According to r2SCAN+D3(BJ)-ATM, zinc-blende InP (space group F-43m) (+2.4% uniaxial strain along [110]) has an E_strain of 4.103 meV/atom and a uniaxial tensile stress (negative in compression) of 2.133 GPa. According to rVV10, BiSb3S4Te2 (space group Cm) (+1% uniaxial strain along [010]) has an E_strain of 0.572 meV/atom and a uniaxial tensile stress (negative in compression) of 0.636 GPa. According to MACE-MPA-0 (machine-learned potential), ordered Si0.25Ge0.75 (space group R3m) ((0001) biaxial strain, ε = -1.5%) has an E_strain of 5.498 meV/atom and a mean in-plane stress (negative in compression) of -2.682 GPa. According to GFN1-xTB (tight binding), Bi4SeTe5 (space group R-3m) (+1.6% uniaxial strain along [1-100]) has an E_strain of 0.699 meV/atom and a uniaxial tensile stress (negative in compression) of 0.493 GPa.